Calculations on the reaction Si-N + HF → Si-F + H-N of one molecule with one Si-N bond in amorphous SiBCN with 8% H (modelled as Si28B24N54C8H10) (at one 1.8 Å bond picked for a low transition state, with the attacked Si bonded to 3 N and 1 C, and the leaving N to 3 Si at angles of 100° and 107° to the bond) with r2SCAN+rVV10 (remark: this method missed its lab check on reaction energies; the glass is a bond-switching model; this glass's gap and easiest reactions may be those of defects; the attacked bond doesn't fully break) yield a reaction energy ΔE referenced to the isolated molecule and the bare glass, negative if favorable of -1.00 eV.
With r2SCAN+rVV10//rev-vdW-DF2, we obtain for CCO* → CO* + C* on Rh(211) (remark: not checked against measurements; the slab's lower magnetic state isn't used) a reaction energy with each species adsorbed separately of -1.08 eV.
With r2SCAN+rVV10//rev-vdW-DF2, we obtain for the reaction CHCHO* → CCHO* + H* on Mo(321) (remark: not checked against measurements) a reaction energy with each species adsorbed separately of -0.79 eV.
With optB88-vdW//rev-vdW-DF2, we obtain for the reaction CHOH* → HCO* + H* on Ir(111) (remark: not checked against measurements) a reaction energy with each species adsorbed separately of -0.29 eV.
Calculations on the reaction Si-O + HF → Si-F + H-O of one molecule with one Si-O bond in amorphous SiO2 of low density (at one 1.62 Å bond picked as typical, with the attacked Si bonded to 4 O, and the leaving O to 2 Si at an angle of 125° to the bond) with rev-vdW-DF2 on r2SCAN+rVV10 geometries (remark: the same calculation in r2SCAN+rVV10 missed its lab check on reaction energies; the glass is a bond-switching model; the attacked bond doesn't fully break) yield a reaction energy ΔE referenced to the isolated molecule and the bare glass, negative if favorable of 0.64 eV.
Calculations on the surface reaction NH₂_ads + O_ads → NH_ads + OH_ads on Si-terminated CoSi₂(111) with RPBE//rev-vdW-DF2 (remark: not checked against measurements) yield a reaction energy with each species adsorbed separately of 0.49 eV.
Calculations on the elementary step SiHN(CH₃)₂* + * → SiN(CH₃)₂* + H* on NiSi₂(111) with Si termination with rev-vdW-DF2 (remark: not checked against measurements) yield a reaction energy with each species adsorbed separately of -0.14 eV.
Calculations on the surface reaction CHCHCCHCH(ads) + O(ads) → CHCHCCHC(ads) + OH(ads) on Ni(111) with optB88-vdW//rev-vdW-DF2 (remark: not checked against measurements) yield a reaction energy with each species adsorbed separately of 0.33 eV.